DFT results

## Ni7Zn (#225)
PBEsol+SOC results
remark: doubtful
total magnetic moment per atom: 0.38 μB/atom

## α-oxygen, +1% uniaxial deformation along [010]
rev-vdW-DF2 results
remark: doubtful: a reported test of magnetic order or of stability may not show what is said of it
total magnetic moment per atom: 1.00 μB/atom

## Co3FeHf2 (#194)
HISS results
total magnetic moment per atom: 1.12 μB/atom

## VRuFePt (Pmmm)
PBEsol results
remark: doubtful
total magnetic moment per atom: 0.34 μB/atom

## AlCo4GeMn2 (#123)
PBEsol results
total magnetic moment per atom: 1.13 μB/atom

## Al3Fe2Ru (#123)
r²SCAN+SOC results
total magnetic moment per atom: 0.52 μB/atom

## Al3Cd2CrO8 (#166), in the Zn2CrAl3O8 lattice
HSE06 results
total magnetic moment per atom: 0.21 μB/atom

## Mo2Se8TaV (#156), in the VMo2TaS8 lattice
HSE06 results
total magnetic moment per atom: 0.08 μB/atom

## rubidium cobalt trifluoride (RbCoF3) (#123)
PBEsol results
remark: doubtful: it relaxed to a cell whose proportions differ from the given one's by over 8%
total magnetic moment per atom: 0.00 μB/atom

## CoFe4Ni3 (C2)
HSE06 results
total magnetic moment per atom: 2.00 μB/atom

## CmCl3 (#176), sheared by +2.4% between the [11-20] and [1-100] axes
r²SCANh results
total magnetic moment per atom: 1.75 μB/atom

## MgFeIrSn (F-43m)
LDA results
total magnetic moment per atom: 0.04 μB/atom

## Fe7RhNi2 (P3m1)
r2SCAN results
total magnetic moment per atom: 2.05 μB/atom

## FeB (Pnma), spins up-up-down-down
PBEsol+SOC results
total magnetic moment per atom: 0.00 μB/atom
measured: FeB (FeB type, Pnma): saturation moment per atom 0.56 μB (bulk magnetic measurements)

## CoIn2O6Ti (#146)
PBEsol results
total magnetic moment per atom: 0.30 μB/atom

## Fe2Ni9Pt (#123)
PBEsol+SOC results
total magnetic moment per atom: 0.95 μB/atom

## Nd2CuO4 (I4/mmm)
r2SCAN results
total magnetic moment per atom: 0.82 μB/atom

## CoCuP (F-43m), on the lattice of CoCuAs
r2SCAN results
total magnetic moment per atom: 0.51 μB/atom

## CoGeIn2O6 (#146)
HSE06 results
total magnetic moment per atom: 0.30 μB/atom

## Cr2MnSe6Sn (#146), in the MnCr2GeSe6 lattice
HSE06 results
total magnetic moment per atom: 1.10 μB/atom

## Co2NiTi (#123)
AM05 results
total magnetic moment per atom: 0.41 μB/atom

## Mn4Fe3Ni (Fmmm)
TM results
total magnetic moment per atom: 1.57 μB/atom

## FeMnMoZn (#216)
PBEsol results
total magnetic moment per atom: 0.22 μB/atom

## Cr4Ta3 (#139), in the Ta3Nb4 lattice
MVS results
total magnetic moment per atom: 1.10 μB/atom

## FeNb2Ta3 (#65), FM state
HSE06 results
total magnetic moment per atom: 0.17 μB/atom

## YbFe2Ge2 (I4/mmm), spins alternating (110) planes
r²SCAN+rVV10 results
total magnetic moment per atom: 0.00 μB/atom

## W2MnRu3 (P4/mmm)
mBEEF results
remark: not the ground state; doubtful
total magnetic moment per atom: 0.36 μB/atom

## hcp nickel, sheared by +1.5% between the [0001] and [1-100] axes
rMS-RPBEl results
total magnetic moment per atom: 0.69 μB/atom
measured: unstrained Ni (Fm-3m): saturation moment per atom 0.606 μB (extrapolated to 0 K)

## FePdZr2 (#123), 120° spin spiral
PBEsol results
total magnetic moment per atom: 0.00 μB/atom

## CoRuSi (#129)
PBEsol+SOC results
total magnetic moment per atom: 0.16 μB/atom

## Br6CrCs2 (#225), +3% uniaxial deformation along [110]
r2SCAN results
total magnetic moment per atom: 0.26 μB/atom

## AlCoFe2Sc2 (#12), biaxially strained by +1% in the (100) plane
PBEsol results
total magnetic moment per atom: 0.55 μB/atom